Simulation summary

Crystal; Space group; System; Functional; Remark; Result
Hf2Sn3Te10; P-3m1; -2% biaxial strain in the (0001) plane; rev-vdW-DF2; -; "DOS within ~0.4 eV of E_F 0.470 states/eV per atom; strain energy 6.274 meV per atom; average of the two in-plane principal stresses (tension taken as positive) -1.418 GPa"
RhN2; Pnnm; -; DFT (PBEsol); -; DOS within ~0.4 eV of E_F 0.445 states/eV per atom
Ni₃Co₆NbTi₂; R3m; (112̄0) in-plane biaxial strain of -1%; DFT (r2SCAN); -; "DOS within ~0.4 eV of E_F 0.924 states/eV per atom; strain energy 3.149 meV per atom; average of the two in-plane principal stresses (tension taken as positive) -4.491 GPa"
Pd7Ge2Si2; P3m1; -; r2SCAN+rVV10; -; DOS within ~0.4 eV of E_F 0.307 states/eV per atom
Ir₂ScHf; Fm3̄m; -; hybrid DFT (HSE06); -; DOS within ~0.4 eV of E_F 0.586 states/eV per atom
Al₅Ni₆Si; Cmmm; -; DFT (PBEsol); -; "DOS within ~0.4 eV of E_F 0.389 states/eV per atom; arithmetic mean of the Voigt and Reuss shear moduli 75.81 GPa; aggregate Young's modulus Y (VRH) 199.2 GPa; Poisson's ratio from the Hill-averaged bulk and shear moduli 0.314; longitudinal acoustic velocity (polycrystalline average) 6.728 km/s; polycrystalline transverse sound velocity 3.506 km/s"
spinel nickel cobalt sulfide; -; -; DFT-LDA; -; DOS within ~0.4 eV of E_F 0.565 states/eV per atom
ZrTaNi4Te6; Pm; -; r2SCAN+rVV10; -; DOS within ~0.4 eV of E_F 0.685 states/eV per atom
V₄Ta₂TiZrGe₄; Pmm2; -; SOGGA; -; DOS within ~0.4 eV of E_F 0.531 states/eV per atom
Pd2AuCuSn4; P-3m1; -; DFT (r2SCAN); -; DOS within ~0.4 eV of E_F 0.327 states/eV per atom
CoNi₆Si₇; P4/mmm; -; LDA (VWN); -; DOS within ~0.4 eV of E_F 0.391 states/eV per atom
Si9C7; P3m1; at 8 GPa; rSCAN; -; DOS within ~0.4 eV of E_F 0.155 states/eV per atom
Pt₅RhMg₆; Cmmm; -; LDA (VWN); -; DOS within ~0.4 eV of E_F 0.255 states/eV per atom
NbMo2O8; P-3m1; -; rev-vdW-DF2; -; DOS within ~0.4 eV of E_F 0.285 states/eV per atom
Nb₄Ge₄BiSb₃; I4mm; -; DFT (PBEsol); -; DOS within ~0.4 eV of E_F 0.285 states/eV per atom
Ge5Si5C2; Cm; -; DFT (PBEsol); -; DOS within ~0.4 eV of E_F 0.180 states/eV per atom
RhIrMn₃Se₈; Cm; -; DFT (r2SCAN); not the ground state; "DOS within ~0.4 eV of E_F 0.261 states/eV per atom; electron spin polarization in an energy window around E_F 56.53 %; max. atomic spin moment m_s 4.305 μB"
Ti3Te4; P63/m; on the lattice of Sb3Te4; HSEsol; doubtful: a control may not isolate what it is meant to, or may not be quite as described; DOS within ~0.4 eV of E_F 0.666 states/eV per atom
VWNb₂O₈; Cmmm; -; DFT-LDA; not the ground state; "DOS within ~0.4 eV of E_F 0.554 states/eV per atom; electron spin polarization in an energy window around E_F 16.37 %; max. atomic spin moment m_s 1.435 μB"
Cr₂FeSrO₈; P3̄m1; -1% strain applied along the [112̄0] axis; DFT-LDA; -; "DOS within ~0.4 eV of E_F 0.265 states/eV per atom; electron spin polarization in an energy window around E_F -98.38 %; max. atomic spin moment m_s 3.490 μB"
Bi₅Ir₂O₁₂; C2/m; sheared by +2.25% between the [001] and [010] axes; DFT (r2SCAN); -; "DOS within ~0.4 eV of E_F 0.296 states/eV per atom; strain energy 0.997 meV per atom; shear component of the stress tensor 0.978 GPa"
GaCoFeV; P4₂/mmc; -; DFT (r2SCAN); -; "DOS within ~0.4 eV of E_F 0.382 states/eV per atom; electron spin polarization in an energy window around E_F 78.79 %; max. atomic spin moment m_s 1.079 μB"
iron(III) selenide; R3̄; spin-restricted; OFR2; -; DOS within ~0.4 eV of E_F 1.088 states/eV per atom
Re₂Sn₂Se₅Te₃; P3m1; at p = 6 GPa; vdW-DF-C09; doubtful: the average over energy may be far from the value at the Fermi level itself, and can even change the other way; DOS within ~0.4 eV of E_F 0.585 states/eV per atom
Pt₃Co₃ReMn₂V₃; P1̄; (100) in-plane biaxial strain of +1.5%; DFT-LDA; doubtful; "DOS within ~0.4 eV of E_F 0.895 states/eV per atom; electron spin polarization in an energy window around E_F -3.06 %; max. atomic spin moment m_s 2.033 μB"
chrome carbide; Pnma; at p = 1.5 GPa; DFT-LDA; -; DOS within ~0.4 eV of E_F 0.697 states/eV per atom
AgNiB₂F₈; P3̄m1; -; vdW-DF-C09; doubtful: the average over energy may be far from the value at the Fermi level itself, and can even change the other way; DOS within ~0.4 eV of E_F 0.288 states/eV per atom
RuTiZrPb₃O₉; Amm2; -; WC; -; "DOS within ~0.4 eV of E_F 0.213 states/eV per atom; electron spin polarization in an energy window around E_F -37.06 %; max. atomic spin moment m_s 1.256 μB"
ZrIrCuAl; P-43m; -; vdW-DF-cx; -; DOS within ~0.4 eV of E_F 0.579 states/eV per atom
GaIn₂PtZr₄; I4mm; -; DFT (PBEsol); -; "DOS within ~0.4 eV of E_F 0.703 states/eV per atom; arithmetic mean of the Voigt and Reuss shear moduli 52.28 GPa; aggregate Young's modulus Y (VRH) 136.5 GPa; energy difference ΔE with respect to the I4/mmm ordered configuration 0.538 meV per atom; Poisson's ratio from the Hill-averaged bulk and shear moduli 0.305; longitudinal acoustic velocity (polycrystalline average) 4.528 km/s"
Ba8Cu3Au3Zn2; P1; -; DFT (r2SCAN); -; "DOS within ~0.4 eV of E_F 0.751 states/eV per atom; relative energy vs. the Fmm2 ordering with 100% heteroatomic pairs 1.138 meV per atom"
SnNi₃Pt₄; I4/mmm; spin-restricted; hybrid DFT (HSE06); -; DOS within ~0.4 eV of E_F 0.912 states/eV per atom